| formula | symmetry | case | method | remark | isotropic ⁹¹Zr hyperfine coupling a [MHz] |
|---|---|---|---|---|---|
| monoclinic ZrO2 | P21/c | C on O's site next to Hf on Zr's site, charge +3, spin 1/2, on the O site with 3 Zr at a mean 2.09 Å, about C1 symmetry, nucleus: Zr with 7 O at 2.09 to 2.23 Å, 2.92 Å from the atom with the most spin | DD-PBE0 on HSE06 geometries | the isotropic part is numerically unsure by about 3 MHz; the isotropic part lacks core polarization | -7.83 |
| HfO4Zr | Pc, no. 7 | C–Sr complex (C_{O}–Sr_{Hf}), polar orthorhombic phase, Hf and Zr in alternate (001) planes, charge +1, spin 1/2, on the O site with 2 Hf and 2 Zr at a mean 2.19 Å, about C1 symmetry, nucleus: Zr with 6 O at 2.03 to 2.31 Å and 1 C at 2.28 Å, 2.28 Å from the atom with the most spin | HSE06 | this charge is never the stable one; the isotropic part is numerically unsure by about 3 MHz; the isotropic part lacks core polarization | -22.2 |